DFT results

crystal & method & remark & result \\
\hline
TiN (100)/BiOCl (001) interface & r²SCAN+rVV10 & this method failed a lab check: work of separation & work per unit area to separate the interface into two free surfaces 0.540 J m⁻² \\
Ag (111)/V$_{2}$GaC (0001) interface & r²SCAN+rVV10 & - & work per unit area to separate the interface into two free surfaces 3.52 J m⁻²; d$_{min}$ (film–substrate) 2.84 Å; interfacial contact potential -0.399 eV \\
P4/nmm NdSF(001) on Cmcm Ta3N5(001) & r²SCAN+rVV10 & - & work per unit area to separate the interface into two free surfaces 0.785 J m⁻²; d$_{min}$ (film–substrate) 2.48 Å; interface dipole 0.384 eV \\
Bi$_{2}$Se$_{3}$ (0001)/PbF$_{2}$ (111) interface & r²SCAN+rVV10 & - & work per unit area to separate the interface into two free surfaces 0.358 J m⁻²; d$_{min}$ (film–substrate) 3.38 Å; interface dipole -0.186 eV \\